Compound, Case, Functional, Remark, C–S separation at the saddle point for the bond that breaks [Å], Lower bound on the imaginary frequency along the reaction coordinate at the transition state [1/cm]
bare (111) face of copper, "reaction Et2S → C2H5S* + C2H5* (Et2S = diethyl sulfide), 0.88 nm² cell", r2SCAN+rVV10, a structure isn't fully relaxed, 2.52, 343